Ir3YB (space group Pm-3m) by r2SCAN+rVV10 => compression modulus 243 GPa
Nb3TiTe3I5 (space group Cm) by HSE06 hybrid DFT => computed minimum vertical gap between the valence and conduction bands 1.18 eV
Ba3Ti3O12B2(0001) (space group P31m) by r2SCAN meta-GGA (remark: may be polar) => γ_surf 0.98 J m⁻²
GeSi5As4 (space group C2/m), (201) surface by r2SCAN meta-GGA => E_vac − E_F 5.11 eV
ScMnAsO6 (space group P312), temperature: 300 by Boltzmann equation in r2SCAN+U (remark: without scattering by spins) => average κ_lat (r2SCAN+U, 300 K) 17.6 W m⁻¹ K⁻¹, lattice thermal conductivity along the least conductive direction at 300 K (BTE, r2SCAN+U) 12.42 W m⁻¹ K⁻¹, κ_L,max/κ_L,min at 300 K from the r²SCAN+U phonon BTE 1.62
chalcopyrite copper aluminum disulfide (space group I-42d) by r2SCAN meta-GGA => heat of formation -0.97 eV atom⁻¹
Ni4ScLuB4C2 (space group P4/mmm) by r2SCAN meta-GGA => computed band gap E_g 0.00 eV
CoNbGe (space group Pnma) by r2SCAN meta-GGA => root-mean-square band velocity at E_F 2.05 10⁵ m/s